Computed values

[scalar-relativistic r²SCAN] pair of neutral Mo and Ba atoms in vacuum, lowest-energy electronic state found: highest occupied orbital energy (1.4 Å apart) = -3.96 eV, highest occupied orbital energy (1.5 Å apart) = -4.10 eV, highest occupied orbital energy (1.6 Å apart) = -3.85 eV, highest occupied orbital energy (1.8 Å apart) = -3.49 eV, highest occupied orbital energy (2 Å apart) = -3.23 eV, highest occupied orbital energy (2.2 Å apart) = -2.80 eV
[scalar-relativistic r²SCAN] pair of neutral Ca and V atoms in vacuum, lowest-energy electronic state found: highest occupied orbital energy (1.1 Å apart) = -3.27 eV, highest occupied orbital energy (1.2 Å apart) = -2.80 eV, highest occupied orbital energy (1.3 Å apart) = -2.45 eV, highest occupied orbital energy (1.4 Å apart) = -2.23 eV, highest occupied orbital energy (1.5 Å apart) = -2.88 eV, highest occupied orbital energy (1.6 Å apart) = -3.06 eV
[scalar-relativistic r²SCAN] pair of neutral Al and Ba atoms in vacuum, lowest-energy electronic state found: highest occupied orbital energy (0.25 Å apart) = -2.95 eV, highest occupied orbital energy (0.3 Å apart) = -3.17 eV, highest occupied orbital energy (0.35 Å apart) = -2.94 eV, highest occupied orbital energy (0.4 Å apart) = -2.94 eV, highest occupied orbital energy (0.45 Å apart) = -2.33 eV, highest occupied orbital energy (0.5 Å apart) = -3.17 eV
[scalar-relativistic r²SCAN] pair of neutral He and Si atoms in vacuum, lowest-energy electronic state found: highest occupied orbital energy (2 Å apart) = -4.82 eV, highest occupied orbital energy (2.2 Å apart) = -4.84 eV, highest occupied orbital energy (2.4 Å apart) = -4.85 eV, highest occupied orbital energy (2.6 Å apart) = -4.87 eV
[scalar-relativistic r²SCAN] pair of neutral N and Ne atoms in vacuum, lowest-energy electronic state found: highest occupied orbital energy (0.3 Å apart) = -5.30 eV, highest occupied orbital energy (0.35 Å apart) = -5.00 eV, highest occupied orbital energy (0.4 Å apart) = -4.78 eV, highest occupied orbital energy (0.45 Å apart) = -4.52 eV, highest occupied orbital energy (0.5 Å apart) = -4.17 eV, highest occupied orbital energy (0.6 Å apart) = -3.24 eV
[scalar-relativistic r²SCAN] pair of neutral Co and Se atoms in vacuum, lowest-energy electronic state found: highest occupied orbital energy (1.2 Å apart) = -4.95 eV, highest occupied orbital energy (1.3 Å apart) = -4.88 eV, highest occupied orbital energy (1.4 Å apart) = -5.61 eV, highest occupied orbital energy (1.5 Å apart) = -5.61 eV, highest occupied orbital energy (1.6 Å apart) = -5.59 eV, highest occupied orbital energy (1.8 Å apart) = -5.55 eV
[scalar-relativistic r²SCAN] pair of neutral Si and Ca atoms in vacuum, lowest-energy electronic state found: highest occupied orbital energy (0.15 Å apart) = -3.92 eV, highest occupied orbital energy (0.2 Å apart) = -3.45 eV, highest occupied orbital energy (0.25 Å apart) = -3.43 eV, highest occupied orbital energy (0.3 Å apart) = -3.14 eV, highest occupied orbital energy (0.35 Å apart) = -4.48 eV, highest occupied orbital energy (0.4 Å apart) = -7.05 eV
[scalar-relativistic r²SCAN] pair of neutral Co and Nb atoms in vacuum, lowest-energy electronic state found: highest occupied orbital energy (0.6 Å apart) = -3.19 eV, highest occupied orbital energy (0.7 Å apart) = -3.90 eV, highest occupied orbital energy (0.8 Å apart) = -3.93 eV, highest occupied orbital energy (0.9 Å apart) = -4.07 eV, highest occupied orbital energy (1 Å apart) = -4.16 eV, highest occupied orbital energy (1.1 Å apart) = -3.38 eV
[scalar-relativistic r²SCAN] an isolated pair of neutral Ni and Te atoms, lowest electronic state found: highest occupied orbital energy (0.3 Å apart) = -2.74 eV, highest occupied orbital energy (0.35 Å apart) = -3.35 eV, highest occupied orbital energy (0.4 Å apart) = -3.42 eV, highest occupied orbital energy (0.45 Å apart) = -7.29 eV, highest occupied orbital energy (0.5 Å apart) = -7.17 eV, highest occupied orbital energy (0.6 Å apart) = -6.72 eV
[scalar-relativistic r²SCAN] pair of neutral Si and Hg atoms in vacuum, lowest-energy electronic state found: highest occupied orbital energy (0.6 Å apart) = -7.08 eV, highest occupied orbital energy (0.7 Å apart) = -7.13 eV, highest occupied orbital energy (0.8 Å apart) = -6.75 eV, highest occupied orbital energy (0.9 Å apart) = -5.61 eV, highest occupied orbital energy (1 Å apart) = -5.47 eV, highest occupied orbital energy (1.1 Å apart) = -5.85 eV
[scalar-relativistic r²SCAN] pair of neutral Ca and Os atoms in vacuum, lowest-energy electronic state found: highest occupied orbital energy (1.3 Å apart) = -4.75 eV, highest occupied orbital energy (1.4 Å apart) = -4.00 eV, highest occupied orbital energy (1.5 Å apart) = -3.46 eV, highest occupied orbital energy (1.6 Å apart) = -3.08 eV, highest occupied orbital energy (1.8 Å apart) = -3.87 eV, highest occupied orbital energy (2 Å apart) = -3.38 eV
[scalar-relativistic r²SCAN] pair of neutral Be and Pt atoms in vacuum, lowest-energy electronic state found: highest occupied orbital energy (0.15 Å apart) = -3.83 eV, highest occupied orbital energy (0.2 Å apart) = -3.77 eV, highest occupied orbital energy (0.25 Å apart) = -3.71 eV, highest occupied orbital energy (0.3 Å apart) = -3.66 eV, highest occupied orbital energy (0.35 Å apart) = -3.79 eV, highest occupied orbital energy (0.4 Å apart) = -3.92 eV